the reaction Ni(CH3N(CH2)CH2CH(CH3)O)* → Ni* + CH3N(CH2)CH2CH(CH3)O* on Ni(111)
functional: harmonic transition-state theory on rev-vdW-DF2
remark: this method missed its lab check on barriers; DFT didn't follow the whole path
log10 of the forward rate constant in s⁻¹ (200 °C): 4.7
log10 of the forward rate constant in s⁻¹ (300 °C): 6.0
log10 of the forward rate constant in s⁻¹ (400 °C): 6.8
log10 of the backward rate constant in s⁻¹ (300 °C, per site at unit coverages): 9.0

Cl-terminated Si₀.₅Ge₀.₅(100)-(2×1) (one Cl per dimer atom), surface Si atom (bonded to Si and 2 Ge, and to O of the adsorbate; 2.7 Å below the adsorbate-free surface's top heavy atom) beside intact adsorbed O2, adsorbate coverage of 0.82 per nm²
functional: r2SCAN+rVV10
remark: one random arrangement of the alloy; at best metastable, as a reacted form is lower; a bond of the surface opens
bond length Si-Si: 2.38 Å
shortest bond length Si-Ge: 2.39 Å
longest bond length Si-Ge: 2.42 Å
bond length Si-O (to the adsorbate): 1.76 Å

reaction Rh(Me-amd)(CO)* → Rh(Me-amd)* + CO* on Si-terminated MnP-type RhSi(011) (axes b < a < c) precovered with 15.2 Si per nm², 1.58 nm² cell, Me-amd: N,N'-dimethylacetamidinate
functional: RPBE//rev-vdW-DF2
remark: this method puts whole depositions too far uphill; the surface itself rearranges; an adsorbed state may be short-lived
reaction energy (each species adsorbed separately): 0.73 eV

AlP (F-43m) with Zn on 3.12% of the Al sites (7.6×10²⁰ cm⁻³), periodic array of neutral dopants, at the undoped r2SCAN lattice, no spin-orbit coupling
functional: HSE06 on r2SCAN geometries
remark: this method missed its lab check
optical effective mass of the holes: 0.619 m_e
unscreened plasma energy: 1.30 eV

TiB₂ [P6/mmm, #191], interstitial C atom, P_CH₄ = P_H₂ = 1 bar, solid solution only, compounds not considered
functional: DFT-r2SCAN
remark: not checked against measurements
log10 of the solubility in C atoms per host atom (100 °C): -91.9
log10 of the solubility in C atoms per host atom (400 °C): -48.4
log10 of the solubility in C atoms per host atom (800 °C): -28.0

non-crystalline In-Ga oxide of metal composition In:Ga = 2:1, In atom (bonded to 5 O at 2.02 to 2.28 Å), quenched structure 6, no defects
functional: DFT-r2SCAN
remark: such values missed their lab check, which had only other elements; a learned potential made the glass
quadrupole coupling C_Q of ¹¹⁵In: -108 MHz
field-gradient asymmetry η: 0.65

w-AlN, Ca-for-Al substitution complexed with a Ti-for-Al substitution, charge -1, spin 1/2, about Cs symmetry, nucleus: Ti with 4 N at 1.90 to 2.05 Å, part of the defect and with the most spin
functional: DD-PBE0 on HSE06 geometries
remark: not checked against measurements
quadrupole coupling eQVzz/h of ⁴⁷Ti: 27.4 MHz

gas-phase Cu(dmap)2 + OH ⟶ Cu(CH₃N(CH₃)CHCH(CH₃)O)(dmap) + H₂O, dmap: 1-dimethylamino-2-propoxide
functional: transition-state theory with Eckart tunneling on r2SCAN-D4//ωB97X-D3(BJ)
remark: not checked against measurements; spin-contaminated; overstated, as the saddle lies below the reactants
log10 of the rate constant in cm³ molecule⁻¹ s⁻¹ (100 °C, high-pressure limit): -9.3
log10 of the rate constant in cm³ molecule⁻¹ s⁻¹ (200 °C, high-pressure limit): -9.3
log10 of the rate constant in cm³ molecule⁻¹ s⁻¹ (300 °C, high-pressure limit): -9.7
log10 of the rate constant in cm³ molecule⁻¹ s⁻¹ (400 °C, high-pressure limit): -10.1

zincblende BP, Au-for-B substitution, chemical potentials referenced to the elemental phases
functional: r2SCAN with HSE06 band edges
remark: not converged with the cell's size; not checked against measurements
formation energy with Fermi level in mid gap: 5.09 eV
most stable charge with Fermi level in mid gap: 0.00 e

germanium dangling bond with two Ge neighbors and one O neighbor, near the interface between Ge(001) and HfO₂, 0.4 Å into the Ge from interface 2, the lower (001) face of Ge against HfO2, total charge 0, reaction: Ge• + H2O → Ge-OH + H
functional: DFT-HSE06
remark: one path at one site in one model; the released atom ends up bonded, not free; may include a change elsewhere in the stack; not checked against measurements
energy of the final state relative to the neutral dangling bond alone and H2O in the gas: 0.58 eV

R3m phase of InGaZnO₄ with niobium impurities occupying 6.25% of the indium lattice sites (7.7×10²⁰ per cm³), layer-ordered structure (Ga and Zn on separate layers), neutral dopants in a periodic supercell, pristine r2SCAN lattice constants, 3m site symmetry
functional: DFT-r2SCAN
remark: not checked against measurements; another form is close in energy, and other methods may prefer it
mean linear lattice strain if the cell were freed: 0.086 %
lattice strain along c if the cell were freed: 0.088 %
lattice strain perpendicular to c if the cell were freed: 0.085 %
linear lattice strain per dopant density: 1.12 Å³
computed change in the band gap from the dopants' lattice strain alone: -0.010 eV

the reaction C2H2* → CHC* + H* on Al/Rh-terminated RhAl(110) precovered with 15.8 Al per nm², 1.01 nm² cell
functional: harmonic transition-state theory on rev-vdW-DF2
remark: this method missed its lab check on clean surfaces' barriers; the surface itself rearranges
log10 of the forward rate constant in s⁻¹ (200 °C): -3.6
log10 of the forward rate constant in s⁻¹ (300 °C): -0.6
log10 of the forward rate constant in s⁻¹ (400 °C): 1.4
log10 of the reaction probability per collision from the gas (300 °C): -0.6